Calculated properties

We ran harmonic transition-state theory on r2SCAN+rVV10//rev-vdW-DF2 on the reaction Ru(EtCp)(dmpd)* → Ru(cyclo[C(CH2CH3)CCHCHCH])(dmpd)* + H* on Ru(10-15) (dmpd: 2,4-dimethylpentadienyl) (remark: the same calculation in rev-vdW-DF2 missed its lab check on barriers; the barrier may be far too high, as the path may not begin at the reactant's lowest pose; no saddle, as the path falls straight to the products) and found that its base-10 logarithm of the forward reaction rate constant in s⁻¹ at 200 °C is 9.9, its base-10 logarithm of the forward reaction rate constant in s⁻¹ at 300 °C is 10.4 and its base-10 logarithm of the forward reaction rate constant in s⁻¹ at 400 °C is 10.7.
When the band of the bend of OH bonded to Si (mixed with the Si-O stretch of OH bonded to Si; the higher in wavenumber of 2 such; one mode per cell) at the reacting site after the step O-HfI3* + H2S → O-HfI2(SH)* + HI (earlier: HfI4 binds at O-H and loses I as HI) on α-cristobalite SiO2(101) with 4.9 single silanols per nm² (1.6 nm² cell) is calculated with r2SCAN+rVV10 (remark: not checked against measurements; the product may have lower forms), the infrared intensity per cell for polarization perpendicular to the surface is 4.1 km/mol.
We ran HSE06 on r2SCAN+rVV10 geometries on Na-Sc co-doped h-BN-like ZnO (8.33% Na, 8.33% Sc of cation sites), constrained to be planar (zero external stress, random alloy modelled by one Zn₄₀Na₄Sc₄O₄₈ SQS) (remark: this method missed its lab check) and found that its calculated VBM–CBM gap (counting any defect levels) is 2.73 eV.
When a free-standing (001) film of 2 cation layers cut from monoclinic (P21/c) HfO2 (with 2 H2O taken up on each face per 26 Å² cell) is calculated with r2SCAN+rVV10 (remark: this method missed its lab check; the bare film is only metastable), the average adsorption energy E_ads per H₂O molecule, referenced to the clean slab (negative if favourable) is -1.885 eV.
We ran ωB97M-V/C-PCM//B3LYP-D4 on Si-H bond cleavage in SiH(SiH₃)₂-H (Si cluster model) by aqueous HF (explicit solvation by 6 further H2O, 1 mol dm⁻³ etchant, by an associative mechanism) (remark: this method missed its lab check) and found that its complexation free energy at 25 °C (reactant complex minus separated reactants) is 39.1 kJ/mol, its free energy of TS1 with respect to the isolated reactants at 25 °C (Si–F formation with 2 H transfers) is 90.7 kJ/mol, its ΔG_IM relative to the sum of the isolated reactants (adduct intermediate, T = 25 °C) is 84.4 kJ/mol, its relative Gibbs energy of TS2 (Si-H cleavage and H transfer, 25 °C, separated reactants = 0) is 92.2 kJ/mol and its Gibbs free energy change from the separated reactants to the product complex at 25 °C is -29.1 kJ/mol.
When an ordered monolayer of the carboxylic acid C11H5F17O2 (R-COOH → RCOO* + H*, R = 1H,1H,2H,2H-perfluorodecyl, H* on a surface anion) on uncovered (101̄0) surface of hexagonal wurtzite-type ZnO (molecular coverage 1.99 nm⁻², 1 per periodic cell) is calculated with r2SCAN+rVV10 on rev-vdW-DF2 geometries (remark: not checked against measurements), the average reaction energy per adsorbate (uncoated surface and gas as reference, negative = favourable) is -3.39 eV.
When an O-vacancy complex in cubic diamond (C) (net spin moment: 3 μB for charge -1, 2 μB for charge -2) is calculated with r2SCAN + one-dimensional multiphonon theory with HSE06 coupling (remark: the spin is unsure; the carrier changes its orbital on the way; from an extrapolated curve; such values missed their lab check badly, and real capture can be far faster), the electron-capture cross section of the -1 charge state at 300 K, direct multiphonon process is 3.5e-19 cm².
We ran RPBE//r2SCAN+rVV10 on the etch step (*Ge)GeF3 + HF(g) + H2O(g) → *GeH + GeF4(g) + H2O(g) (HF breaking the last Ge-Ge back bond, with H2O as the proton's relay; once the site has reacted with 2 HF) on H/Ge(111) at a coverage of one H on every top-layer Ge atom (1.25 nm² slab model) (remark: not checked against measurements) and found that its ΔE_ads of the co-adsorbed reactant pair (negative if favorable) is -0.33 eV and its overall reaction energy at the best site identified (reactants and products both separated) is -0.22 eV.